Formula  Symmetry  System  Method  Remark  Result
Sc<sub>2</sub>Cu<sub>2</sub>Sn  Cmmm  (110) surface plane, film thickness 3.9 Å  PBEsol  doubtful  density of states N(E) averaged over approximately E<sub>F</sub> ± 0.2 eV 1.103 states/eV per atom
avogadrite (KBF<sub>4</sub>)  -  (001) surface plane, film thickness 10.5 Å  LDA  -  ionisation energy 9.01 eV
TaPd<sub>2</sub>  Immm  (010) surface plane, film thickness 5.8 Å  PBEsol  -  γ<sub>surf</sub> 2.81 J/m^2
BaPd2Au  R-3m  (11-20) surface, 4.6 Å film  HSE06  doubtful: it includes the strain energy of another functional's geometry  γ<sub>surf</sub> 0.85 J/m^2
ordered In<sub>0.125</sub>Ga<sub>0.625</sub>Al<sub>0.25</sub>Sb  P1  neutral gallium self-interstitial (Ga<sub>i</sub>), vs. pure elements, 32 atoms/cell  PET-OMat-S (machine-learned potential)  -  ΔE<sub>f</sub> 0.90 eV
AlB2  P6/mmm  P substituting for B, 1 in 48  PBEsol  -  density of states N(E) averaged over approximately E<sub>F</sub> ± 0.4 eV 0.134 states/eV per atom
ScRu<sub>2</sub>P<sub>2</sub>  I4/mmm  (100) surface plane, film thickness 4.0 Å  r2SCAN+SOC  -  electron work function 4.66 eV
In<sub>2</sub>SnTe  I-42d  neutral indium-on-tin antisite defect (InSn), vs. pure elements, 32 atoms/cell  PBEsol  -  ΔE<sub>f</sub> 0.65 eV
NbRu<sub>2</sub>RhAl<sub>2</sub>  P4mm  silver replacing ruthenium (AgRu) (14-fold site), 1 in every 8 substituted  HSE06  -  density of states N(E) averaged over approximately E<sub>F</sub> ± 0.4 eV 0.368 states/eV per atom
SnTe2  P63mc  Bi substituting for Sn, 1 in 8  LDA  doubtful: it includes the strain energy of another functional's geometry  substitutional energy 0.07 eV
2H-YCuO2  P63/mmc  Br substituting for O, 1 in 16  r²SCAN  -  total spin moment per cell 1 μB; largest local magnetic moment (spin contribution) 0.173 μB
Sb<sub>2</sub>SeTe<sub>2</sub>  Pnma  neutral antimony-on-selenium antisite defect (SbSe), calculated in a cell of 40 atoms  PBEsol  doubtful: the moment doesn't fit the electron count, so bands are partly filled on this k-mesh  total spin moment per cell 0.749 μB; largest local magnetic moment (spin contribution) 0.250 μB